Simulation summary

Within HSE06, the C_O-Ge_Si complex in low quartz (SiO2) (charge -1, spin 1/2, about C1 symmetry, nucleus: O with 2 Si at 1.61 to 1.62 Å, 3.53 Å from the atom with the most spin) is found to have an oxygen-17 hyperfine interaction tensor eigenvalue closest to zero of -2.45 MHz, a ¹⁷O HFC principal value A_ii (second largest in magnitude) of -2.49 MHz, a ¹⁷O principal hyperfine coupling constant (largest in magnitude) of -4.59 MHz and a core-polarization contribution to the ¹⁷O isotropic hyperfine coupling constant of 0.35 MHz.

Within HSE06, Cr_Hf in monoclinic HfO2 (charge +1, spin 1/2, about C1 symmetry, nucleus: O with 1 Cr at 1.83 Å and 2 Hf at 2.10 to 2.12 Å, 1.83 Å from the atom with the most spin) is found to have an oxygen-17 hyperfine interaction tensor eigenvalue closest to zero of 5.09 MHz, a ¹⁷O HFC principal value A_ii (second largest in magnitude) of -8.07 MHz, a ¹⁷O principal hyperfine coupling constant (largest in magnitude) of 16.8 MHz and a core-polarization contribution to the ¹⁷O isotropic hyperfine coupling constant of -4.02 MHz.